1. SbFeO3 [No. 160]: PBE+U net spin moment 1.0 μ_B/atom